Na<sub>2</sub>UNpN<sub>4</sub> [P2/m]
functional: DFT (r2SCAN)
density-of-states mass of conduction electrons: 11 m₀
effective density of states at the conduction band edge at 300 K: 9.8e+20 per cm³
energy of the next same-spin conduction band above the lowest conduction band: 0.44 eV
valence-band hole effective mass: 2.9 m₀
effective hole mass for density of states calculations: 12 m₀
300 K effective density of valence-band states N<sub>V</sub>: 1.1e+21 per cm³

CaAg2Ga5 [Immm]
functional: DFT (r2SCAN)
worst-axis resistivity scaling figure of merit ρ<sub>0</sub> × λ: 20.0 ×10⁻¹⁶ Ω m²

La2CoZnIn [P4/mmm]
functional: DFT (r2SCAN)
principal component of the electric field gradient at the indium site: -15.9 ×10²¹ V/m²
quadrupole asymmetry parameter for indium: 0.00
size of the In NMR quadrupolar coupling C<sub>Q</sub>: 297 MHz
highest NQR transition frequency for In: 49.5 MHz

CaNi2Zn3 [P6/mmm]
functional: DFT (r2SCAN)
reflectance at 450 nm: 59 %
reflectance at 550 nm: 51 %
reflectance at 633 nm: 47 %
reflectance at 650 nm: 48 %